Task: estimate the PET-OMat-S (machine-learned potential) result for NaMn4O8 (space group R-3m) (remark: without LO-TO splitting).
Answer: highest-frequency Γ mode without LO–TO splitting 578 cm-1

Q: What does DFT-PBE give for a sheet of MoW3S2Se6 (-3% biaxial strain in its plane)?
A: The ΔE vs. the undeformed cell is 27.93 meV per atom and the mean normal membrane stress (tension positive) is -5.002 N/m.

Task: estimate the HSE06@PBE result for Ba3P4 (space group Fdd2).
Answer: computed smallest direct gap 1.073 eV

Task: estimate the DFT-r2SCAN result for CdF6NiRb (space group Imma).
Answer: computed gap between occupied and unoccupied bands at the sampled k-points (may overestimate the band gap, reported as 0 below 0.1 eV) 1.26 eV